{"compound": "NbIrCo4", "space_group": "#216", "system": "Mn substituting for Co, substitution level 1/16", "method": "LDA", "DOS near EF (about ±0.4 eV) [states/eV per atom]": 1.466, "spin polarisation in the vicinity of the Fermi level [%]": -36.16, "M_tot per cell [μB]": 19.18, "maximum site-projected spin moment [μB]": 2.005}
{"compound": "iron indium selenide (FeIn2Se4)", "space_group": "#121", "method": "TM", "DOS near EF (about ±0.4 eV) [states/eV per atom]": 0.202, "spin polarisation in the vicinity of the Fermi level [%]": -87.98, "maximum site-projected spin moment [μB]": 3.239}